Simulation summary

oxygen vacancy near the interface of silicon (111) with SiO2, 4.5 Å deep in the a-SiO2 layer measured from interface 1, bonded to 2 Si / hybrid DFT (HSE06) (remark: one site in one model) / total spin moment in charge state 0: 0.00 Bohr magnetons / shortest distance between Si atoms on opposite sides of the vacancy, charge state 0: 2.43 Å
As vacancy–F complex in the interface region of Al2O3 on the As-terminated (001) surface of In0.5Ga0.5As, 1.1 Å below the upper Al2O3/As-terminated In0.5Ga0.5As(001) interface (interface 1), in the In0.5Ga0.5As / hybrid DFT (HSE06) (remark: one site in one model) / total spin moment in charge state +2: 0.00 Bohr magnetons / nearest-neighbour distance of the F atom (F–Al), q = +2: 1.678 Å / IAO partial charge on F (charge state +2): -0.59 e
substitutional Si on the C site near the interface of SiO2 on the polar faces of 4H-SiC, model 3, site bound to 4 Si in 4H-SiC, 6.4 Å from interface 1, where its (0001) silicon face meets SiO2 / hybrid DFT (HSE06) (remark: one site in one model) / total spin moment in charge state 0: 0.00 Bohr magnetons / distance from the Si atom to its nearest bonded neighbour, Si, charge state 0: 2.152 Å / IAO partial charge on Si (charge state 0): -0.28 e
O vacancy with 2 N in place of 2 O beside it near the interface of monoclinic HfO2(001) on amorphous SiO2, located in the monoclinic-phase HfO2, 0.2 Å off interface #1 / hybrid DFT (HSE06) (remark: one site in one model; involves a charge at which two N have bonded as N2 or its anion; the defect moves or rebonds away from this site; its depth differs with its charge) / total spin moment in charge state +6: 0.00 Bohr magnetons
a-SiOₓ, x = 1.75, with a single Ni interstitial, defect charge -1, energetically preferred site of each cell, arithmetic mean over cells / DFT (r2SCAN) (remark: the glass is a bond-switching model) / net spin magnetization: 1 Bohr magnetons
H interstitial near where HfO2 meets the (0001) face of GaN, Ga-face (0001) GaN/amorphous HfO2 interface 1, 3.9 Å on the a-HfO2 side, bonded to 1 O in charge state +1, to 3 Hf in charge state -1 / hybrid DFT (HSE06) (remark: one site in one model) / total spin moment in charge state +1: 0.00 Bohr magnetons / nearest-neighbour distance of the H atom (H–O), q = +1: 0.970 Å / IAO partial charge on H (charge state +1): 0.38 e
oxygen interstitial close to the amorphous Al2O3/amorphous InGaZnO4 interface, site in a-Al2O3 at 5.0 Å from interface no. 2, bound to 1 O in the +2 state and to 3 Al in the -2 state / hybrid DFT (HSE06) (remark: one site in one model; its depth differs with its charge) / total spin moment in charge state -1: 1 Bohr magnetons / nearest-neighbour distance of the O atom (O–Al), q = -1: 1.751 Å / IAO partial charge on O (charge state -1): -0.92 e / largest atomic Hirshfeld spin population, on O, charge state -1: 0.56 Bohr magnetons
one N atom on free-standing monolayer h-BN with a four-atom hole (one N and its three neighbours) whose 6 rim atoms are replaced by O, at the point of landing / r²SCAN+rVV10 / total magnetic moment μ_tot (spin contribution): 3 Bohr magnetons